DFT results

Crystal & Space group & Case & Method & Remark & Energy of formation [eV] \\
\hline
Ta$_3$B$_4$ & Immm & neutral missing B atom (9-fold site), supercell of 35 atoms, under boron-rich conditions & PBEsol & - & 1.73 \\
SiGe & P1 & neutral Si vacancy (site 4 of 5), 30-atom cell, Ge-rich & LDA & doubtful: it includes the strain energy of another functional's geometry & 2.71 \\
WO$_3$ & P4/nmm & neutral Cu at an interstitial site, supercell of 32 atoms, under oxygen-rich conditions & PBEsol & - & 1.51 \\
Al$_4$As$_3$P & P$\bar{4}$3m & neutral H at an interstitial site, 32-atom host supercell, chemical potentials taken from the elemental phases & TPSS & doubtful: it includes the strain energy of another functional's geometry & 2.11 \\
Mg$_3$NF$_3$ & Pm$\bar{3}$m & neutral interstitial N, 28-atom host supercell, chemical potentials taken from the elemental phases & PBE+D3(BJ) & doubtful: it includes the strain energy of another functional's geometry & 4.94 \\
In$_5$P$_4$As & Cm & neutral Cu at an interstitial site, 30-atom host supercell, chemical potentials taken from the elemental phases & PBE+D3 & doubtful: it includes the strain energy of another functional's geometry & 1.86 \\
K$_2$TaNbO$_6$ & Fm$\bar{3}$m & neutral missing Nb atom, 40-atom host supercell, chemical potentials taken from the elemental phases & MACE-MPA-0 (machine-learned potential) & - & 16.21 \\
MnS & I$\bar{4}$m2 & neutral interstitial S, supercell of 32 atoms, under manganese-rich conditions & LDA & doubtful: it includes the strain energy of another functional's geometry & 2.11 \\
L12 Cu3Au & Pm-3m & neutral H interstitial, 32-atom cell, Cu-rich & SCAN & doubtful: it includes the strain energy of another functional's geometry & 0.33 \\
In$_2$AlP$_2$As & P$\bar{3}$m1 & neutral missing As atom, 24-atom host supercell, chemical potentials taken from the elemental phases & LDA & - & 0.23 \\
W$_3$MoSi$_8$ & Pmmm & neutral missing W atom (site 1 of 2), 24-atom host supercell, chemical potentials taken from the elemental phases & r2SCAN & doubtful: it includes the strain energy of another functional's geometry & 3.59 \\
TiSiO$_4$ & Pnc2 & neutral missing O atom (next to 1 Si and 2 Ti), 24-atom host supercell, chemical potentials taken from the elemental phases & WC & - & 5.90 \\
BiSbSeTe$_2$ & R3m & neutral interstitial Te, 35-atom host supercell, chemical potentials taken from the elemental phases & PET-MAD-S 1.6+D3(BJ) (machine-learned potential) & - & 1.98 \\
Cu$_2$Co$_2$AsSb & P4mm & neutral Cu on the Sb site, 24-atom host supercell, chemical potentials taken from the elemental phases & PET-OMat-S (machine-learned potential) & - & 1.23 \\
MoWSe$_4$ & P$\bar{6}$m2 & neutral H at an interstitial site, 24-atom host supercell, chemical potentials taken from the elemental phases & LDA & doubtful: it includes the strain energy of another functional's geometry & 0.82 \\
HfZr2Se6 & P-3m1 & neutral Zr vacancy, 36-atom cell, from the pure elements & PBE+D3(BJ) & - & 7.17 \\
Ti$_2$S$_3$Se & P3m1 & neutral missing S atom (site 1 of 3), 24-atom host supercell, chemical potentials taken from the elemental phases & PET-OMat-S (machine-learned potential) & doubtful: it includes the strain energy of another functional's geometry & 2.18 \\
WTaS$_3$Se & P3m1 & neutral interstitial Ta, 24-atom host supercell, chemical potentials taken from the elemental phases & PBE+D3(BJ) & - & -0.79 \\
GeSiO$_4$ & P$\bar{4}$2$_1$m & neutral Si on the Ge site, 24-atom host supercell, chemical potentials taken from the elemental phases & revPBE+D3(BJ) & - & -3.03 \\
PtGe$_2$ & Pnnm & neutral missing Pt atom, supercell of 24 atoms, under germanium-rich conditions & WC & doubtful: it includes the strain energy of another functional's geometry & 1.24 \\
Pb$_3$SnS$_4$ & P4/mmm & neutral S on the Sn site, 32-atom host supercell, chemical potentials taken from the elemental phases & PBEsol & - & 3.03 \\
In$_2$Ga$_2$SSe$_3$ & P3m1 & neutral S on the Se site (site 1 of 3), 32-atom supercell at -0.5% equibiaxial strain parallel to (0001), pure elements as reservoirs & PET-MAD-S 1.6+D3(BJ) (machine-learned potential) & - & -0.30 \\
SnSiO$_4$ & Pc & neutral missing O atom (site 3 of 4), 24-atom host supercell, chemical potentials taken from the elemental phases & PBEsol & - & 3.41 \\
Cd3Zn3S4Se2 & P3m1 & neutral S-on-Se antisite (next to 1 Cd and 3 Zn), 36-atom cell, from the pure elements & MACE-MPA-0 (machine-learned potential) & - & -0.07 \\